Calculations on C12H14N4O2 (P21/c) (at 4.5 GPa) with HSE06+D3 yield an effective mass of electrons of 1.82 m₀.

With DFT (PBEsol), we obtain for MgAg2ZrSe4 (I-4) (+3.6% biaxial strain in the (001) plane) an effective mass of electrons of 0.72 m₀.

Calculations on CsMg4SbAs2 (P4/mmm) with DFT (PBEsol) (remark: doubtful) yield an effective mass of electrons of 0.18 m₀.

Calculations on C28H24N2O4S4 (P-1) (at 1 GPa) with rVV10 (remark: doubtful: the cell isn't fully relaxed) yield an effective mass of electrons of 1.83 m₀.

Calculations on InS (Pnnm) (+3% [100] uniaxial strain, lateral dimensions fixed) with GLLB-SC yield an effective mass of electrons of 0.70 m₀. Measurements on unstrained InS (orthorhombic, Pnnm) find an electron mass of 0.4 m_e.

With r2SCAN+rVV10, we obtain for CF2OS (P21/c) (under biaxial strain of -0.75% in the (010) plane) an effective mass of electrons of 3.12 m₀.

With HSE06+D3, we obtain for C10H10O4S2 (P-1) (at 6 GPa) an effective mass of electrons of 1.20 m₀.

With HSE06 hybrid DFT, we obtain for Cu2AlBSe4 (I-4) an effective mass of electrons of 0.24 m₀.